With harmonic transition-state theory on RPBE//rev-vdW-DF2, we obtain for the bond scission of adsorbed CHOH that gives HCO* and H* on iridium (100) a 200 °C forward rate constant, log10(k/s⁻¹) of 10.2, a 300 °C forward rate constant, log10(k/s⁻¹) of 10.7, a 400 °C forward rate constant, log10(k/s⁻¹) of 11.2 and a log10 of the site-normalized backward rate constant in s⁻¹ at unit coverages, 300 °C of 7.3.
Calculations on the (P_Si + H_i) complex in 3C-SiC in F-43m, #216 (3C polytype, charge 0, C3v symmetry, local vibrational mode: the 2nd highest of 4 found about its light atoms) with PBEsol at r²SCAN's lattice (remark: the defect has a further local mode, which wasn't calculated) yield a harmonic frequency ω of 1359 1/cm.
Calculations on gaseous ZnCl2(CO) (name: carbonyldichlorozinc) with G0W0@ωB97X-D3(BJ)//ωB97X-D3(BJ) yield a binding energy of occupied level 1 counted down from the HOMO, degenerate levels counted once of 11.5 eV.
Calculations on Ni(CH2CHCH2)Cp adsorbed on Si-terminated NiSi2(111) precovered with 5.2 CH2CHCH2 per nm² (1.15 nm² cell) with optB88-vdW//rev-vdW-DF2 (remark: the same calculation in rev-vdW-DF2 missed its lab check on clean surfaces; the search may have missed a lower arrangement of the layer) yield an E_form referenced to the isolated gas-phase Ni(allyl)Cp molecule of -0.80 eV.
Calculations on the reaction N(g) → N(surface) on clean CoSi2(111) (Si-Co-Si trilayer at the surface) after uptake of 16.4 N/nm² (1.10 nm² cell) with rev-vdW-DF2//r²SCAN+rVV10 (remark: not checked against measurements; a rebuilt layer, which a real surface needn't reach; r2SCAN+rVV10's magnetism here may be an artefact) yield a cumulative average reaction energy up to this coverage, starting from zero of -6.40 eV.
With dielectric-dependent range-separated hybrid r²SCAN, we obtain for Si on Ge's site in free-standing monolayer GeSe (puckered) a thermodynamically stable charge state with the Fermi level at mid-gap of 0.00 e, a most positive stable charge state of 1 e and a smallest stable q (signed) of -2 e.
Calculations on the (Al_Ga + Li_Ga) complex in monoclinic Ga2O3 (charge +1, spin 3/2, on the Ga site with 4 O at a mean 1.84 Å and the Ga site with 6 O at a mean 2.00 Å, about C1 symmetry, nucleus: O with 1 Al at 1.94 Å, 1 Li at 1.94 Å and 1 Ga at 2.05 Å, with the most spin) with r²SCAN on HSE06 geometries (remark: the ground state is unsure; in a test radical the isotropic part was over 25% off the all-electron value) yield a ¹⁷O Fermi contact term of -33.9 MHz and an anisotropic ¹⁷O hyperfine coupling constant b (A∥ = a + 2b) of -41.9 MHz.
Calculations on NaCl-type ZnO with Mn substituting 16.7% of the cations (stress-free, one quasi-random Zn40Mn8O48 cell) with LDA (remark: the same calculation in r2SCAN+rVV10 missed its lab check; a structure has almost no gap, so the k-mesh may be too coarse) yield a relative energy (wurtzite phase = 0) of 185.8 meV per formula unit.
Calculations on the band of the Si-O stretch of OH bonded to Si (mixed with the bend of OH bonded to Si; motion of the slab's own bonds; the lower in wavenumber of 2 such; 2 modes per cell) at the reacting site after the step O-H* + HfCp2Me2 → O-Hf(C5H5)2Me* + CH4 on low-cristobalite SiO2(101) (single-silanol coverage: 4.9 nm⁻²) (1.6 nm² cell) with PBEsol (remark: the product may have lower forms) yield an average bond length for the stretching mode of 1.632 angstrom.
Calculations on Mg on Hf's site next to Si on Hf's site in HfO2 in Pca21 (charge -3, spin 1/2, about C1 symmetry, nucleus: Mg with 6 O at 2.11 to 2.27 Å, part of the defect, 3.19 Å from the atom with the most spin) with r²SCAN on HSE06 geometries (remark: the electron may be partly the host's own; the sign means little, as η is near 1) yield a ²⁵Mg nuclear quadrupole coupling constant of 4.38 MHz.
With r²SCAN, we obtain for the C vacancy near the interface of a SiO2 layer on 4H-SiC(1-100) (3.7 Å into the 4H-SiC from interface 1, at a site bonded to 4 Si) (remark: one site in one model; the same calculation in HSE06 missed its lab check) a Hubbard U of the defect level, U_eff, with q = +1 as the middle charge state of 0.42 eV, a Hubbard U of the defect level, U_eff, with q = 0 as the middle charge state of 0.94 eV and a Hubbard U of the defect level, U_eff, with q = -1 as the middle charge state of 0.18 eV.
With PBE0-D3(BJ)/SMD//B3LYP-D4, we obtain for the aqueous oxidation of the Si-H bond of Si(OSiH3)2(SiH3)-H (a cluster model of silicon's native oxide) by H2O2 with HF (3 further explicit waters, etchant at 1 mol/L, its parts already together, multistep oxidation) (remark: this method missed its lab check) a ΔG‡ at 25 °C (maximum rise in G from the reactants or any prior minimum) of 111.7 kJ mol⁻¹ and a log10 of the per-bond transition state theory rate in s⁻¹ at 25 °C with 1 M preformed etchant complex of -6.8.
With HSE06, we obtain for the (N_O + Na_Mg) complex in MgO (charge 0, spin 1, about C2v symmetry, nucleus: O with 6 Mg at 2.09 to 2.11 Å, 3.01 Å from the atom with the most spin, mean of 2 alike) a ¹⁷O Fermi contact term of 1.30 MHz, an anisotropic ¹⁷O hyperfine coupling constant b (A∥ = a + 2b) of -0.15 MHz, a CQ(¹⁷O) of -0.31 MHz, a η_EFG of 0.87, a ∫(ρ↑ − ρ↓) dV over the atom's Voronoi cell of -0.003 electrons and a p-orbital spin population in the atom's PAW sphere of -0.002 electrons.
With ωB97X-D3(BJ), we obtain for gaseous VCl3(OSiMe3)⁻ (triplet, anion of: trichloro(trimethylsiloxo)vanadium) a Hirshfeld charge on V of 0.31 e, a lowest Cl Hirshfeld atomic charge of -0.33 e, a most positive chlorine Hirshfeld atomic charge of -0.30 e, a Hirshfeld charge of the trimethylsilanolate ligand of -0.36 e, an integrated spin density on the V atom (Hirshfeld partitioning) of 1.80 and a per-atom Cl Hirshfeld spin population of 0.05.
Calculations on adsorbed AlH on θ-CuAl2(101) with mixed Al/Cu termination with rev-vdW-DF2 (remark: this method missed its lab check) yield a formation energy using bulk aluminum and the gas-phase H2 molecule as references of 0.07 eV.
Calculations on HfSi-on-HfSi(210) thermal ALD (Si-terminated surface, b < c < a) with HfCl4 in the first half-cycle and SiH3Cl in the second (doses: 10 Pa for 2 s then 100 Pa for 10 s, with 5 s purges) with a mean-field microkinetic model on RPBE//rev-vdW-DF2 (worse than guessing on published processes) (remark: this model missed its lab check; some by-products' volatility is assumed; no growth of HfSi; that may be false, as this functional puts deposition too far uphill) yield a net growth per cycle (GPC) of Hf at 400 °C of 0.00 atoms/nm² and a net growth per cycle (GPC) of Si at 400 °C of 0.00 atoms/nm².
Calculations on an F atom (bonded to 3 Mo of the surface; one of 4 alike) of reacted SF4 (split into S (on Mo) and 4 × F (on Mo)) on bare Mo(110) slab (coverage 0.89 per nm²) with PBEsol ΔSCF on r²SCAN+rVV10 geometries (remark: not checked against measurements; other products may be lower) yield a ΔEB(F 1s) + Φ(adsorbate-free surface), relative to the average over 4 F bonded to S in gaseous SF4 of -4.37 eV.
Calculations on solid W(C9H14Si)2 (C9H14Si has SMILES C[Si](C)(C)c1ccccc1) (molecular crystal, space group P212121, 4 formula units per primitive cell, hypothetical packing copied from the Cr analogue) with rev-vdW-DF2 yield a density ρ of 1.747 g/cc, a shortest unit-cell edge of 6.335 angstrom, a lattice constant along the cell axis of intermediate length of 16.891 angstrom and a longest lattice parameter of 17.215 angstrom.
Calculations on interfacial S at coincident Ir(111)/w-AlN(000-1) (N-terminated) (one solute atom per 0.77 nm², matched at 4:3 surface cells, rotated by 30°, AlN strained by 1% and 1%) with r²SCAN (remark: this method missed its lab check; an idealized interface, with no sites tried inside the AlN; the fracture surfaces are metastable) yield a solute-induced change in the work of separation per solute atom in the Rice-Wang model, solute on the Ir side after fracture (negative = embrittling) of -3.40 eV and a ΔW_sep (solute on the Ir fracture surface) of -0.71 J/m2.
With r²SCAN + transition-state theory with a kT/h prefactor, we obtain for Ge dangling bond back-bonded to two Ge and one O near the HfO2/Ge(001) interface (0.4 Å into the Ge from interface 2, the lower (001) face of Ge against HfO2, total charge 0, reaction: Ge-H → H in one of that atom's back bonds) (remark: one path at one site in one model; not checked against measurements) a log10 of the ZPE-corrected forward rate constant in s⁻¹ at 125 °C of -4.1, a log10 of the ZPE-corrected forward rate constant in s⁻¹ at 400 °C of 3.1, a common logarithm of the zero-point-corrected back-reaction rate in s⁻¹ at 125 °C of 6.4 and a common logarithm of the zero-point-corrected back-reaction rate in s⁻¹ at 400 °C of 9.3.
With ωB97X-D3(BJ), we obtain for the gas-phase protolysis Pt(MeCp)(CH3)(OH)2 + H2O → Pt(MeCp)(OH)3 + CH4 a Pt-O distance (new bond, first product) of 1.97 angstrom, a Mayer bond order of the new Pt-O bond in the first product of 0.78, a net atomic charge of Pt in the first product by Hirshfeld partitioning of 0.65 e, a new H–C bond length in the second product of 1.10 angstrom and a Mayer bond order between the newly bonded H and C atoms in the second product of 1.00.
With r²SCAN, we obtain for an O atom (bonded to 1 Ga and 2 Zn; 2.92 Å from the defect) at an O vacancy holding one H (charge -1; as H on metal; the missing O was bonded to 3 Ga; nearest metals Ga at 1.2 Å, Ga at 1.8 Å, Ga at 2.8 Å, Ga at 2.9 Å and Zn at 3.5 Å) in non-crystalline Ga-Zn oxide of metal composition Ga:Zn = 2:1 (remark: not checked against measurements; a learned potential made the glass; metals trap two of the electrons; without the cell's charged background, about 0.2 eV higher per unit of positive charge; with the core hole its sign may differ) an O 1s binding energy shift in the initial-state approximation, relative to the O mean in the pristine film of -0.64 eV and a ΔEB(O 1s, initial state) with respect to the same site in the defect-free cell of -0.15 eV.
With PBEsol, we obtain for the band of the umbrella of CH3 bonded to N (4 modes per cell) at the reacting site before the step N-Hf(NH2)(NMe2)2* + NH3 → N-Hf(NH2)2(NMe2)* + HNMe2 (earlier: Hf(NMe2)4 binds at N-H and loses NMe2 as HNMe2, then NH3 replaces the grafted group's NMe2 with NH2, releasing HNMe2) on β-Si3N4(0001) functionalized with NH2 at 6.0/nm² and NH at 6.0/nm² (1.5 nm² cell) (remark: not checked against measurements; rough, from few k-points) an IR intensity per cell summed over both in-plane directions of 4.5 km/mol.
With r²SCAN+rVV10, we obtain for one O atom on free-standing monolayer h-BN with a six-atom hole (one ring) (remark: barely checked against measurements) a binding energy at the most stable site (relative to the free atom, positive if bound) of 5.42 eV, a ΔE relative to ½ O2, deepest site of -2.62 eV and an energy relative to an adatom on the pristine sheet, at its deepest site of -3.88 eV.